crystal; symmetry; case; method; remark; result
NbPt intermetallic; Pmma; -1.6% uniaxial strain along [001]; SevenNet-0 (machine-learned potential); -; lowest optical phonon at the zone centre (negative if imaginary) 64.42 cm⁻¹
Mg2BiS; R-3m; -; DFT (PBEsol); -; "density of states within about 0.2 eV of the Fermi level 0.231 states/eV per atom; mean Fermi velocity 8.791 10⁵ m/s"
ordered NaCd0.5Zn0.5F3; Fm-3m; -; HLE17; -; mean electron mass 0.56 m_e
TaP (tantalum phosphide); I41md; -0.8% uniaxial strain along [110]; DFT (PBEsol); -; volume 15.4 Å³/atom
Cs2Li4BiSb; Pmm2; -; DFT (PBEsol); -; energy of formation -0.55 eV/atom
Ti4NiZn intermetallic; P4/mmm; -; DFT (PBEsol); -; "resistivity times mean free path, ρλ (in the basal plane) 11.32 10⁻¹⁶ Ω m²; resistivity times mean free path, ρλ (along c) 24.96 10⁻¹⁶ Ω m²; Poisson's ratio (Hill average) 0.322; longitudinal speed of sound in a polycrystal 5.984 km/s; transverse speed of sound in a polycrystal 3.068 km/s; elastic Debye temperature 415.8 K"
RuNiAgAl2; I4mm; +1.5% biaxial strain in the (001) plane; DFT (PBEsol); -; "resistivity times mean free path, ρλ (along c) 15.71 10⁻¹⁶ Ω m²; energy relative to the unstrained cell 4.467 meV/atom; mean in-plane stress, positive in tension 3.495 GPa"
Zr2N; Pnnm; -; HISS; -; calculated band gap 0.00 eV
SrS2 (strontium sulfide); Immm; -; N12; -; volume 25.8 Å³/atom
ordered In0.25Al0.75As0.5Sb0.5; R3m; at 6 GPa; DD-PBE0; -; calculated smallest direct gap 1.290 eV
C3 Ge2 Si5; I-4m2; +0.8% biaxial strain in the (001) plane; HSE06 hybrid DFT; -; calculated band gap 0.00 eV
Cd1 Ge1 O4 Sn1; Pmc21; -; MACE-MPA-0 (machine-learned potential); doubtful: it relaxed to a cell whose proportions differ from the given one's by over 8%; bulk modulus 78 GPa